Calculated properties

When an O atom (bonded to 4 In; 2.63 Å from the defect) at an O vacancy (charge 0; the missing O was bonded to 2 In and 1 Ga; nearest metals In at 1.5 Å, In at 1.6 Å, Ga at 2.9 Å, Ga at 3.1 Å and In at 3.4 Å) in amorphous In-Ga-Zn oxide (In:Ga:Zn = 3:1:2) is calculated with LAK on r2SCAN geometries (remark: such values missed their lab check; a learned potential made the glass; it may ionize in a larger cell; includes a lasting rearrangement of the glass), the quadrupole coupling C_Q of ¹⁷O is -1.91 MHz. When wurtzite GaN alloyed with Sc at 25% of the cation sites (unstressed, disorder represented by a single Ga36Sc12N48 quasirandom cell) is calculated with HSE06 on r2SCAN+rVV10 geometries (remark: this method missed its lab check), the calculated band gap (counting any defect levels) is 3.66 eV. When N on O's site next to interstitial H in InGaZnO4 (space group P2/m) (Ga and Zn ordered in rows, charge 0, Cs symmetry, local vibrational mode: the 2nd highest of 3, a bend or wag of H across its bond to N) is calculated with PBEsol at r2SCAN's lattice, the harmonic wavenumber is 955 cm-1. When an inhibitor layer of acetylacetone (enol) (bound by Hacac → C5H7O2* + H*) on model native oxide of W: a-WO3, 4.1 OH nm⁻² (1.46 nm² supercell) is calculated with ωB97M-V//r2SCAN+rVV10 (remark: r2SCAN+rVV10 missed its lab check on layers' densities and losses; one more molecule would fit; one patch of a glass that a learned potential made; this layer may not form), the saturation coverage (until sites run out or further molecules gain over 0.5 eV less than the first) is 0.7 molecules per nm². We ran B2GP-PLYP-D3(BJ)//ωB97X-D3(BJ) on the gas-phase dissociative ionization e⁻ + RuOI2 → RuOI + I⁺ + 2 e⁻ (remark: not checked against measurements; includes a large, rough spin-orbit shift; a ground state's spin is unsure) and found that its thermochemical threshold energy at 0 K is 13.10 eV. We ran binary-encounter-Bethe (BEB) theory on Hartree-Fock orbitals with an ωB97M-V threshold on gaseous SiMe2(OH) (name: hydroxodimethylsilicon) (remark: not checked against measurements) and found that its electron-impact ionization rate coefficient (Maxwellian electrons, kT = 2 eV) is 5.5e-16 m³/s, its electron-impact ionization rate coefficient (Maxwellian electrons, kT = 3 eV) is 3e-15 m³/s, its electron-impact ionization rate coefficient (Maxwellian electrons, kT = 5 eV) is 1.6e-14 m³/s and its electron-impact ionization rate coefficient (Maxwellian electrons, kT = 10 eV) is 7.6e-14 m³/s. When gadolinium-doped ZrO2 in the polar Pca2_1 phase, Gd on 6.25% of cation sites with compensating V_O on 1.56% of O sites ((111)-oriented film, ε = -2% (biaxial), one Zr30Gd2O63 special quasirandom structure, monodomain, x1 along the long cell axis, x3 along P referenced to fluorite) is calculated with r2SCAN+rVV10 (remark: the polar phase is strongly distorted), the clamped-ion piezoelectric constant e33 is 0.48 C/m², the internal-strain part of the piezoelectric constant e33 is -0.48 C/m² and the clamped-ion elastic constant C33 is 460 GPa. We ran r2SCAN+rVV10 on the reaction Hf(NMe2)4 → HfC8H24N4(H)* (in which the surface's O-H bond parts, with what it took from the surface in brackets; Hf(NMe2)4 = tetrakis(dimethylamido)hafnium) at a full inhibitor layer of (diethylamino)trimethylsilane (bound by SiMe3(NEt2) + H* → SiC3H9* + C4H11N; 2.5 per nm²), less one molecule per cell, on amorphous HfO2 with 6.7 OH per nm² (1.19 nm² cell) (remark: one patch of a glass that a learned potential made) and found that its reacting N-H distance at the transition state is 1.35 Å and its reacting O-H distance at the transition state is 1.18 Å. When CH2CHCH adsorbed on Co/Si-terminated CoSi2(110) is calculated with optB88-vdW//rev-vdW-DF2 (remark: the same calculation in rev-vdW-DF2 missed its lab check), the formation energy (against CH4(g) and H2(g)) is 2.23 eV. When Cu diffusion by exchange with a vacancy in Ta2AlC (space group P63/mmc) (Al-site substitutional–vacancy pair, vacancy also on the Al site) is calculated with optB86b-vdW on r2SCAN geometries (remark: the same calculation in r2SCAN missed its lab check; diffusion in real samples may be far faster), the activation energy of diffusion with equilibrium vacancies (against bulk Al) is 3.70 eV. When InMe3 adsorbed on dried amorphous SiO2, with strained, exposed Si and 1.4 free OH per nm² (molecular adsorbate, areal density 0.69 nm⁻²) is calculated with RPBE-D3//r2SCAN+rVV10 (remark: the same calculation in r2SCAN+rVV10 missed its lab check; one small patch, and a learned potential made the glass; the surface is metastable, as it has a lower form; at best metastable, as a reacted form is lower in r2SCAN+rVV10), the adsorption energy (negative if bound) is -0.74 eV. When gaseous VH (name: vanadium monohydride) is calculated with ωB97M-V//ωB97X-D3(BJ), the V 4s share of the orbital emptied by vertical ionization is 67 %, the V 3d share of the orbital emptied by vertical ionization is 30 % and the root-mean-square radius of the orbital emptied by vertical ionization is 1.7 Å. We ran ωB97M-V//ωB97X-D3(BJ) on the gas-phase dissociation Sb(CF3)2⁺ (rearranged) → Sb(CF3) + CF3⁺ (remark: not checked against measurements) and found that its dissociation energy at 0 K is 2.57 eV. When wurtzite-type AlN with boron substituted on 4.17% and yttrium on 4.17% of the cation sites (no applied stress, one SQS realization with cell contents Al44B2Y2N48, uniformly poled (one domain)) is calculated with r2SCAN+rVV10 (remark: this method missed its lab check), the piezoelectric constant d33 is 5.7 pm/V, the piezoelectric constant d31 is -2.4 pm/V, the piezoelectric constant d15 is -2.8 pm/V and the piezoelectric constant d33,f of a clamped film (along c) is 4.21 pm/V. We ran r2SCAN+rVV10 on single Ni atom on freestanding 1H-MoS2 monolayer with an S divacancy formed by removing the top and bottom S atoms of one column (as adsorbed, periodic sheet model with 79 atoms) and found that its highest filled level relative to the vacuum (on the atom's side) is -5.86 eV and its lowest empty level relative to the vacuum (on the atom's side) is -4.65 eV. When Ti(HF)NF3* on N/Ti-terminated TiN(100) is calculated with rev-vdW-DF2 (remark: this method missed its lab check; some starts fell apart, so it may be short-lived), the formation energy (against Ti(s), HF(g), NH3(g) and H2(g)) is -7.35 eV. When an M-phase (P21/c) Hf0.5Zr0.5O2 (-101) film with 7 layers of metal ions and vacuum on both sides (bare, with alternating planes of hafnium and zirconium) is calculated with r2SCAN+rVV10 (remark: this method missed its lab check), the change from the bulk in the spacing between cation layers 1 and 2 (counted from the surface, mean of both faces) is -12.2 %, the change from the bulk in the spacing between cation layers 2 and 3 (counted from the surface, mean of both faces) is -7.0 % and the change from the bulk in the spacing between cation layers 3 and 4 (counted from the surface, mean of both faces) is -0.2 %. We ran DD-PBE0 on STHs (O-O peroxide defect, q = +2) in a-Ga-Zn-O (Ga/Zn = 2/1) (on atoms no more than a few Å from an O site at the VB top that originally had one Ga–O bond of 1.82 Å and Zn–O bonds of 1.90 and 1.93 Å) (remark: a learned potential made the glass; not checked against measurements, and a related check on crystals missed; a single hole may be bound too weakly; one site in one model) and found that its effective correlation energy U is -0.96 eV. We ran r2SCAN+rVV10 on a Cl atom (bonded to Hf, and to Al of the surface; one of 4 alike) of intact adsorbed HfCl4 on pristine NiAl(110) (adsorbate coverage of 1.08 per nm²) and found that its bond length Cl-Hf is 2.45 Å, its bond length Cl-Al (to the surface) is 2.60 Å and its height above the adsorbate-free surface's top heavy atom is 2.7 Å. When the gas-phase ion-pair formation e⁻ + AlMe2(nBu) → AlMe2⁻ + nBu⁺ (rearranged) + e⁻ is calculated with PBE0-D3(BJ)//ωB97X-D3(BJ) (remark: not checked against measurements), the thermochemical threshold energy at 0 K is 9.45 eV. We ran ωB97M-V//PBE0-D3(BJ) on the gas-phase reaction HfCl3(NHEt) → HfCl3 + NHEt (remark: not checked against measurements) and found that its bond dissociation enthalpy at 298 K is 421.9 kJ/mol, its Gibbs energy of reaction at 298 K and 1 bar is 372 kJ/mol, its Gibbs energy of reaction at 500 K and 1 bar is 336 kJ/mol and its Gibbs energy of reaction at 700 K and 1 bar is 301 kJ/mol. When dissociative electron attachment to gas-phase IrOCl yielding Cl⁻ and IrO is calculated with ωB97M-V//ωB97X-D3(BJ) (remark: not checked against measurements; unsure, as CCSD(T) disagrees; a ground state's spin is unsure), the thermochemical threshold energy at 0 K is 0.41 eV. We ran HSE06 on r2SCAN geometries on an O atom (neighbours Ga at 1.85 Å (which has 4 O), Ga at 1.88 Å (4 O), Zn at 2.05 Å (5 O); 2.89 Å from the defect) at an O vacancy holding one H (charge 0; as H on metal; the missing O was bonded to 1 In and 2 Ga; nearest metals In at 1.7 Å, Ga at 1.8 Å, In at 2.7 Å, Ga at 2.8 Å and Ga at 3.3 Å) in amorphous In-Ga-Zn oxide (In:Ga:Zn = 1:2:1) (remark: not checked against measurements; a learned potential made the glass; it may ionize in a larger cell; this form is never the stable one in HSE06) and found that its isotropic ¹⁷O hyperfine coupling is -101 MHz, its principal ¹⁷O hyperfine value (smallest in size) is -90.0 MHz, its principal ¹⁷O hyperfine value (middle in size) is -90.0 MHz and its principal ¹⁷O hyperfine value (largest in size) is -124 MHz. When an isolated Ne⁰–Ga⁰ atom pair (lowest state found, impact parameter b = 0, vs. Ecm) is calculated with scalar-relativistic ωB97M-V (remark: not checked against measurements), the distance of closest approach (at 1 eV) is 1.956 Å, the distance of closest approach (at 3 eV) is 1.644 Å, the distance of closest approach (at 10 eV) is 1.339 Å, the distance of closest approach (at 30 eV) is 1.100 Å, the distance of closest approach (at 100 eV) is 0.859 Å and the distance of closest approach (at 300 eV) is 0.634 Å.